crystal; space group; method; result
C10H12Nd2O14; P-1; r2SCAN and r2SCAN+rVV10; largest ω_LO among the polar modes 3485 1/cm
cubic Ga2Co21B6; Fm-3m; DFT (r2SCAN); "1D u_rms(Co) at 298 K 0.071 Å; 1D u_rms(Ga) at 298 K 0.095 Å; 1D u_rms(B) at 298 K 0.076 Å"